Computed values

Compound; Symmetry; Case; Theory; Result
molybdenum (Mo); Im-3m, no. 229; S replacing Mo at a ⟨100⟩ dislocation of edge character, ⟨100⟩(011) slip system, dislocation line along ⟨011⟩, one defect every 8.9 Å along the dislocation; DFT (PBEsol); "shortest interatomic distance to S in the bulk crystal 2.58 angstrom; Lowdin charge of S, bulk -0.06 e"
aluminium arsenide (AlAs); F-43m, no. 216; sulfur on the arsenic sublattice at the As-core 90° Shockley partial dislocation, Burgers vector 1/6⟨112⟩, line along ⟨110⟩, glide plane (111), core structure: glide set, with the double-period reconstruction, one defect per 16.1 Å of line; r2SCAN meta-GGA; "d_min(S–X) in bulk, X = any neighboring atom, charge state +1 2.47 angstrom; q_Löwdin(S), bulk, defect charge +1 -0.24 e"
germanium (Ge); Fd-3m, no. 227; sulfur replacing germanium at the Shockley partial of 90° character, Burgers vector 1/6⟨112⟩, line along ⟨110⟩, glide plane (111), core structure: glide set, with the double-period reconstruction, one defect per 16.1 Å of line; r2SCAN meta-GGA; "dNN(S) at the dislocation core, q = 0 2.31 angstrom; q_Löwdin(S) at the dislocation core, defect charge q = 0 -0.21 e; core-centre distance of the minimum-energy site, charge 0 0.8 angstrom; excess Voronoi volume, in the undecorated dislocation core, of the lowest-energy site for defect charge 0 1.5 %"
carborundum (SiC); F-43m, no. 216; S substituting for C at the Si core of a 90° Shockley partial, Burgers vector 1/6⟨112⟩, line along ⟨110⟩, glide plane (111), core structure: glide set, with the double-period reconstruction, one defect per 12.3 Å of line; r2SCAN meta-GGA; "dNN(S) at the dislocation core, q = +2 2.21 angstrom; q_Löwdin(S) at the dislocation core, defect charge q = +2 -0.07 e; core-centre distance of the minimum-energy site, charge +2 3.1 angstrom; excess Voronoi volume, in the undecorated dislocation core, of the lowest-energy site for defect charge +2 11.9 %"